{"formula": "F_i in a-InGaZnO4 (quench rate 3 K/ps)", "case": "charge state -1, F⁻ ion bound to Ga (2.00 Å) and Ga (2.05 Å)", "xc": "r²SCAN", "remark": "a learned potential made the glass", "highest harmonic vibrational frequency of the defect atoms (host fixed) [1/cm]": 358, "Bader charge on that F atom [e]": -0.81}